Simulation summary

c-Si, complex formed by a N interstitial defect and N at a substitutional site, charge 0, C2 symmetry, local vibrational mode: the highest of 4, shared by the defect's N and N by RPBE at r2SCAN's lattice -> harmonic vibrational frequency (64-site supercell, single k-point) 772 cm^-1